- α-GaN, Fe substituting for Ga complexed with interstitial N, charge -1, spin 3/2, about Cs symmetry, nucleus: Ga with 4 N at 1.89 to 1.96 Å, 3.19 Å from the atom with the most spin, mean of 2 alike: PBEsol on HSE06 geometries nuclear quadrupole coupling constant (NQCC) of gallium-69 -13.2 MHz, integrated spin magnetization in the atom's Voronoi volume 0.009 electrons